Calculated properties

| crystal | space group | case | functional | remark | formation energy [eV] |
|---|---|---|---|---|---|
| BiSnCuCo | P3m1 | Bi_i⁰, 36-atom supercell, elemental reference states | r2SCAN | doubtful: the cell, or its vacuum, may be too small for this result | 2.47 |
| Au2RhNb2 | Immm | Nb_Au⁰, 35-atom supercell, elemental reference states | N12 | doubtful: it includes the strain energy of another functional's geometry | 0.55 |
| TlSe-type InKS2 | I4/mcm | K_i⁰, 32-atom supercell, elemental reference states | PBEsol | - | 2.06 |
| MoSeTe | P-3m1 | V_Se⁰ (site 2 of 2), 36-atom supercell, elemental reference states | HSE06 | doubtful: it includes the strain energy of another functional's geometry | 3.51 |
| Tl2ScYTe4 | P2/m | Tl_Y⁰, 32-atom supercell, elemental reference states | OFR2 | doubtful: it includes the strain energy of another functional's geometry | 4.23 |
| Y2NCl3 | Pbcn | V_N⁰, 24-atom supercell, elemental reference states | LDA | doubtful: it includes the strain energy of another functional's geometry | 5.39 |
| Al2B4N5As | Cm | neutral Al vacancy (site 2 of 2), 24-atom cell, from the pure elements | AM05 | doubtful: it includes the strain energy of another functional's geometry | 4.54 |
| ZrHfCS | P-3m1 | V_S⁰, 32-atom supercell, elemental reference states | r2SCAN-L | doubtful: it includes the strain energy of another functional's geometry | 4.41 |
| GaZnBa | Pnma | V_Zn⁰, 24-atom supercell, elemental reference states | PBEsol | - | 0.92 |
| Sc2NbB6 | P6/mmm | neutral Sc vacancy, 27-atom cell, from the pure elements | PET-MAD-S 1.6 (machine-learned potential) | - | 4.61 |
| Pt8LaCa3 | P3m1 | V_Ca⁰ (next to 4 Ca and 12 Pt), 36-atom supercell, elemental reference states | PBEsol | - | 2.58 |
| Hf2MoN3 | P-6m2 | neutral N vacancy (site 2 of 3), 48-atom cell, from the pure elements | SG4 | doubtful: it includes the strain energy of another functional's geometry | 1.17 |
| In3Al3PAs5 | R3 | neutral In vacancy, 24-atom cell, from the pure elements | MACE-MPA-0 (machine-learned potential) | - | 2.93 |
| Al11RuY | P-1 | V_Al⁰ (next to 8 Al and 2 Ru), 26-atom supercell, elemental reference states | PBEsol | - | 0.45 |
| Zn2PtY3 | P-3m1 | V_Y⁰ (8-fold site), 36-atom supercell, elemental reference states | HSE06 | doubtful: it includes the strain energy of another functional's geometry | 2.39 |
| Sn2ZnO3 | Pmn21 | neutral Zn vacancy, 24-atom cell, from the pure elements | r2SCAN+rVV10 | - | 2.54 |
| AgCoBa2N | P4/mmm | V_Ag⁰, 30-atom supercell, elemental reference states | r2SCAN | - | 0.27 |
| GaRh3La2Si4 | P-4m2 | V_Si⁰ (site 1 of 3), 30-atom supercell, elemental reference states | MACE-MPA-0 (machine-learned potential) | - | 2.02 |
| Ga5InSb6 | R3 | Ga_i⁰, 24-atom supercell, elemental reference states | PET-OMat-S (machine-learned potential) | - | 0.92 |
| InSc4YN6 | P3m1 | V_Sc⁰ (site 1 of 4), 36-atom supercell, elemental reference states | r2SCAN | - | 9.95 |
| RhMo5Nb6 | C2/m | V_Mo⁰ (site 3 of 3), 24-atom supercell, elemental reference states | r2SCAN | - | 2.60 |
| Zr4Hf3CN6 | P1 | V_Hf⁰ (site 1 of 3), 28-atom supercell, elemental reference states | OFR2 | doubtful: it includes the strain energy of another functional's geometry | 2.70 |
| Al2CuNi2 | R3m | V_Al⁰ (next to 6 Al, 3 Cu and 3 Ni), 35-atom supercell, elemental reference states | r2SCAN | - | 1.42 |
| Al3CuY3Ge2 | P31m | V_Y⁰, 27-atom supercell, elemental reference states | vdW-DF-cx | doubtful: it includes the strain energy of another functional's geometry | 3.27 |